Calculated properties

formula	system	functional	remark	result
one Cl atom replacing one O atom in a-InGaZnO4	at an O site originally bonded to Zn at 1.97 Å, In at 2.06 Å, In at 2.20 Å, In at 2.21 Å	r2SCAN	a learned potential made the glass; not checked against measurements; one site in one model	reaction energy of filling the O vacancy (negative if favourable) (from ½Cl2, charge 0 when empty and +1 when filled, Fermi level at the conduction band minimum) -1.68 eV; reaction energy of filling the O vacancy (negative if favourable) (from ½Cl2, charge +2 when empty and +1 when filled, Fermi level at the conduction band minimum) -1.52 eV
N on O's site in amorphous In-Ga-Zn oxide (In:Ga:Zn = 2:1:1)	at an O site originally bonded to Ga at 1.86 Å, Ga at 1.88 Å, Zn at 2.10 Å, In at 2.14 Å	DD-PBE0	a learned potential made the glass; not checked against measurements, and a related check on crystals missed; one site in one model	reaction energy of filling the O vacancy (negative if favourable) (from ½N2, charge 0 when empty and -1 when filled, Fermi level at the conduction band minimum) -0.91 eV; reaction energy of filling the O vacancy (negative if favourable) (from ½N2, charge +2 when empty and -1 when filled, Fermi level at the conduction band minimum) -1.84 eV
F_O in amorphous In-Ga-Zn-O (In:Ga:Zn = 5:1:3)	at an O site originally bonded to Zn at 1.91 Å, Zn at 1.98 Å, In at 2.29 Å, In at 2.50 Å	HISS	a learned potential made the glass; not checked against measurements; one site in one model; includes a lasting rearrangement of the glass	reaction energy of filling the O vacancy (negative if favourable) (from ½F2, charge 0 when empty and +1 when filled, Fermi level at the conduction band minimum) -5.77 eV; reaction energy of filling the O vacancy (negative if favourable) (from ½F2, charge +2 when empty and +1 when filled, Fermi level at the conduction band minimum) -5.04 eV
Cl dopant at the O site of amorphous In-Ga-O with cation ratio In:Ga = 1:1	at an O site originally bonded to Ga at 1.85 Å, Ga at 1.88 Å, Ga at 2.04 Å	DD-PBE0	a learned potential made the glass; not checked against measurements; one site in one model	reaction energy of filling the O vacancy (negative if favourable) (from ½Cl2, charge 0 when empty and +1 when filled, Fermi level at the conduction band minimum) -1.48 eV; reaction energy of filling the O vacancy (negative if favourable) (from ½Cl2, charge +2 when empty and +1 when filled, Fermi level at the conduction band minimum) -2.05 eV